Computed values

Task: estimate the r2SCAN shifted to the HSE06 gap + SOC result for trigonal ScPbCsF$_6$ (P312, #149).
Answer: long-wavelength refractive index 1.52, high-frequency dielectric constant ε$_∞$ 2.30, n at 589 nm 1.54, long-wavelength birefringence 0.037, birefringence at 589 nm 0.038 and ν$_d$ 42

Q: What does r2SCAN+rVV10 shifted to the HSE06 gap give for monoclinic La$_4$Te$_3$S$_4$ (C2/m, #12)?
A: The long-wavelength refractive index is 2.61, the high-frequency dielectric constant ε$_∞$ is 6.84, the n at 589 nm is 2.95, the long-wavelength birefringence is 0.316, the birefringence at 589 nm is 0.661 and the threshold energy for direct absorption of 1 per micrometer is 2.48 eV.

Q: What does r2SCAN shifted to the HSE06 gap give for cubic CrRu$_2$Si (Fm-3m, #225)?
A: The long-wavelength refractive index is 5.23, the high-frequency dielectric constant ε$_∞$ is 27.4, the n at 589 nm is 6.25, the threshold energy for direct absorption of 1 per micrometer is 1.17 eV, the computed excess of the optical onset over the energy gap is 0.60 eV and the threshold energy for direct absorption of 10 per micrometer is 1.48 eV.

Q: What does r2SCAN+U shifted to the HSE06 gap give for orthorhombic PaCoAgO$_4$ (Imma, #74)?
A: The long-wavelength refractive index is 2.14, the high-frequency dielectric constant ε$_∞$ is 4.59, the n at 589 nm is 2.22, the long-wavelength birefringence is 0.170, the birefringence at 589 nm is 0.190 and the ν$_d$ is 20.

Q: What does r2SCAN shifted to the HSE06 gap give for triclinic Mg$_7$H$_4$As$_6$O$_{24}$ (P-1, #2)?
A: The long-wavelength refractive index is 1.66, the high-frequency dielectric constant ε$_∞$ is 2.77, the n at 589 nm is 1.68, the long-wavelength birefringence is 0.032, the birefringence at 589 nm is 0.033 and the ν$_d$ is 60.

Q: What does r2SCAN+rVV10 shifted to the HSE06 gap give for monoclinic Sn$_5$CaSe$_6$ (C2/m, #12)?
A: The long-wavelength refractive index is 4.68, the high-frequency dielectric constant ε$_∞$ is 21.9, the n at 589 nm is 4.89, the long-wavelength birefringence is 0.185, the birefringence at 589 nm is 0.244 and the threshold energy for direct absorption of 1 per micrometer is 0.65 eV.

Task: estimate the r2SCAN shifted to the HSE06 gap result for monoclinic V$_3$InO$_9$ (C2/c, #15).
Answer: long-wavelength refractive index 1.93, high-frequency dielectric constant ε$_∞$ 3.74, n at 589 nm 2.00, long-wavelength birefringence 0.027, birefringence at 589 nm 0.024 and ν$_d$ 19

Q: What does r2SCAN+rVV10 shifted to the HSE06 gap give for orthorhombic PtKCs$_2$O$_2$ (Pnnm, #58)?
A: The long-wavelength refractive index is 2.13, the high-frequency dielectric constant ε$_∞$ is 4.52, the n at 589 nm is 2.01, the long-wavelength birefringence is 0.156, the birefringence at 589 nm is 0.074 and the threshold energy for direct absorption of 1 per micrometer is 1.46 eV.

Task: estimate the r2SCAN+rVV10 shifted to the HSE06 gap result for trigonal NbNaKCl$_6$ (P-31c, #163).
Answer: long-wavelength refractive index 1.77, high-frequency dielectric constant ε$_∞$ 3.12, n at 589 nm 1.70, long-wavelength birefringence 0.032, birefringence at 589 nm 0.097 and threshold energy for direct absorption of 1 per micrometer 1.73 eV

Task: estimate the r2SCAN+rVV10 shifted to the HSE06 gap result for monoclinic C$_{15}$H$_{10}$O$_3$ (Cc, #9).
Answer: long-wavelength refractive index 1.93, high-frequency dielectric constant ε$_∞$ 3.73, n at 589 nm 2.06, long-wavelength birefringence 0.478, birefringence at 589 nm 0.586 and ν$_d$ 7.5

Task: estimate the r2SCAN+U shifted to the HSE06 gap result for olivine MnPO$_4$.
Answer: long-wavelength refractive index 1.93, high-frequency dielectric constant ε$_∞$ 3.71, n at 589 nm 2.02, long-wavelength birefringence 0.068, birefringence at 589 nm 0.098 and threshold energy for direct absorption of 1 per micrometer 2.68 eV
As measured, it has a refractive index of 1.85 (purpurite, single crystal, at 589 nm, least principal value) and a size of the birefringence of 0.07 (purpurite, at 589 nm).

Q: What does r2SCAN+rVV10 shifted to the HSE06 gap give for orthorhombic Ba$_2$GeTe$_4$ (Ama2, #40)?
A: The long-wavelength refractive index is 2.68, the high-frequency dielectric constant ε$_∞$ is 7.20, the n at 589 nm is 3.25, the long-wavelength birefringence is 0.101, the birefringence at 589 nm is 0.170 and the threshold energy for direct absorption of 1 per micrometer is 2.11 eV.

Task: estimate the r2SCAN shifted to the HSE06 gap result for Na4Rh3IrS8 (R-3m).
Answer: long-wavelength refractive index 2.95, high-frequency dielectric constant ε$_∞$ 8.70, n at 589 nm 3.57, long-wavelength birefringence 0.550, birefringence at 589 nm 0.759 and threshold energy for direct absorption of 1 per micrometer 1.95 eV

Q: What does r2SCAN shifted to the HSE06 gap give for tetragonal NaK$_2$PO$_4$ (I-4, #82)?
A: The long-wavelength refractive index is 1.53, the high-frequency dielectric constant ε$_∞$ is 2.33, the n at 589 nm is 1.54, the long-wavelength birefringence is 0.001, the birefringence at 589 nm is 0.001 and the ν$_d$ is 70.

Q: What does r2SCAN shifted to the HSE06 gap give for rhombohedral RhBa$_3$KO$_6$ (R-3c, #167)?
A: The long-wavelength refractive index is 2.50, the high-frequency dielectric constant ε$_∞$ is 6.25, the n at 589 nm is 2.21, the long-wavelength birefringence is 0.224, the birefringence at 589 nm is 0.310 and the threshold energy for direct absorption of 1 per micrometer is 1.33 eV.

Q: What does r2SCAN+U+rVV10 shifted to the HSE06 gap give for monoclinic VCuCsCl$_6$ (C2, #5)?
A: The long-wavelength refractive index is 1.77, the high-frequency dielectric constant ε$_∞$ is 3.13, the n at 589 nm is 1.84, the long-wavelength birefringence is 0.132, the birefringence at 589 nm is 0.175 and the threshold energy for direct absorption of 1 per micrometer is 2.62 eV.

Q: What does r2SCAN shifted to the HSE06 gap give for trigonal RhCsTeO$_6$ (P312, #149)?
A: The long-wavelength refractive index is 2.13, the high-frequency dielectric constant ε$_∞$ is 4.55, the n at 589 nm is 2.09, the long-wavelength birefringence is 0.269, the birefringence at 589 nm is 0.653 and the threshold energy for direct absorption of 1 per micrometer is 1.88 eV.

Task: estimate the r2SCAN shifted to the HSE06 gap result for monoclinic NbLi$_2$OF$_5$ (C2, #5).
Answer: long-wavelength refractive index 1.46, high-frequency dielectric constant ε$_∞$ 2.13, n at 589 nm 1.47, long-wavelength birefringence 0.118, birefringence at 589 nm 0.127 and ν$_d$ 50

Task: estimate the r2SCAN+rVV10 shifted to the HSE06 gap result for tetragonal K3ZnCl5 (I4/mcm, no. 140).
Answer: long-wavelength refractive index 1.64, high-frequency dielectric constant ε$_∞$ 2.68, n at 589 nm 1.66, long-wavelength birefringence 0.009, birefringence at 589 nm 0.009 and ν$_d$ 48

Task: estimate the r2SCAN shifted to the HSE06 gap result for trigonal RhCuF$_6$ (P-31c, #163).
Answer: long-wavelength refractive index 3.51, high-frequency dielectric constant ε$_∞$ 12.3, n at 589 nm 0.61, long-wavelength birefringence 0.609, birefringence at 589 nm 0.480 and threshold energy for direct absorption of 1 per micrometer 1.12 eV

Q: What does r2SCAN+U shifted to the HSE06 gap give for tetragonal NbNiO$_4$ (I4$_1$md, #109)?
A: The long-wavelength refractive index is 2.75, the high-frequency dielectric constant ε$_∞$ is 7.57, the n at 589 nm is 3.70, the long-wavelength birefringence is 0.192, the birefringence at 589 nm is 0.232 and the threshold energy for direct absorption of 1 per micrometer is 2.15 eV.

Task: estimate the r2SCAN+rVV10 shifted to the HSE06 gap result for C2H2O4 (Pbca).
Answer: long-wavelength refractive index 1.62, high-frequency dielectric constant ε$_∞$ 2.63, n at 589 nm 1.64, long-wavelength birefringence 0.158, birefringence at 589 nm 0.163 and ν$_d$ 49

Task: estimate the r2SCAN shifted to the HSE06 gap + SOC result for trigonal AgYPbF$_6$ (P-31c, #163).
Answer: long-wavelength refractive index 1.59, high-frequency dielectric constant ε$_∞$ 2.54, n at 589 nm 1.61, long-wavelength birefringence 0.018, birefringence at 589 nm 0.017 and ν$_d$ 45

Task: estimate the r2SCAN+U shifted to the HSE06 gap result for CdNi2F6 (P42/mnm).
Answer: long-wavelength refractive index 1.55, high-frequency dielectric constant ε$_∞$ 2.41, n at 589 nm 1.57, long-wavelength birefringence 0.027, birefringence at 589 nm 0.028 and ν$_d$ 62

Task: estimate the r2SCAN+U+rVV10 shifted to the HSE06 gap result for monoclinic Fe$_2$LiCsBr$_8$ (C2/m, #12).
Answer: long-wavelength refractive index 1.87, high-frequency dielectric constant ε$_∞$ 3.51, n at 589 nm 1.99, long-wavelength birefringence 0.019, birefringence at 589 nm 0.034 and ν$_d$ 7.8

Q: What does r2SCAN+rVV10 shifted to the HSE06 gap give for monoclinic CuS$_2$O$_5$ (C2/c, #15)?
A: The long-wavelength refractive index is 1.91, the high-frequency dielectric constant ε$_∞$ is 3.63, the n at 589 nm is 2.01, the long-wavelength birefringence is 0.210, the birefringence at 589 nm is 0.339 and the ν$_d$ is 8.1.

Task: estimate the r2SCAN+rVV10 shifted to the HSE06 gap result for monoclinic Au$_2$HgSe$_2$ (C2/m, #12).
Answer: long-wavelength refractive index 3.01, high-frequency dielectric constant ε$_∞$ 9.06, n at 589 nm 3.62, long-wavelength birefringence 0.350, birefringence at 589 nm 0.985 and threshold energy for direct absorption of 1 per micrometer 2.07 eV

Q: What does r2SCAN+rVV10 shifted to the HSE06 gap give for triclinic C$_{16}$H$_{32}$In$_2$N$_4$ (P-1, #2)?
A: The long-wavelength refractive index is 1.69, the high-frequency dielectric constant ε$_∞$ is 2.86, the n at 589 nm is 1.72, the long-wavelength birefringence is 0.135, the birefringence at 589 nm is 0.145 and the ν$_d$ is 35.

Task: estimate the r2SCAN shifted to the HSE06 gap result for monoclinic GdOHS (P2$_1$/m, #11).
Answer: long-wavelength refractive index 2.13, high-frequency dielectric constant ε$_∞$ 4.56, n at 589 nm 2.21, long-wavelength birefringence 0.185, birefringence at 589 nm 0.220 and ν$_d$ 21

Q: What does r2SCAN+rVV10 shifted to the HSE06 gap give for CsNa2Sn2Cl7 (Imm2)?
A: The long-wavelength refractive index is 2.04, the high-frequency dielectric constant ε$_∞$ is 4.17, the n at 589 nm is 2.30, the long-wavelength birefringence is 0.130, the birefringence at 589 nm is 0.392 and the threshold energy for direct absorption of 1 per micrometer is 2.26 eV.

Q: What does r2SCAN+rVV10 shifted to the HSE06 gap give for monoclinic SnCd$_2$K$_2$Te$_4$ (C2/m, #12)?
A: The long-wavelength refractive index is 2.82, the high-frequency dielectric constant ε$_∞$ is 7.96, the n at 589 nm is 3.35, the long-wavelength birefringence is 0.075, the birefringence at 589 nm is 0.148 and the threshold energy for direct absorption of 1 per micrometer is 2.07 eV.

Task: estimate the r2SCAN+rVV10 shifted to the HSE06 gap result for rhombohedral UDy$_3$K$_3$S$_8$ (R-3m, #166).
Answer: long-wavelength refractive index 2.07, high-frequency dielectric constant ε$_∞$ 4.27, n at 589 nm 2.14, long-wavelength birefringence 0.144, birefringence at 589 nm 0.182 and threshold energy for direct absorption of 1 per micrometer 2.77 eV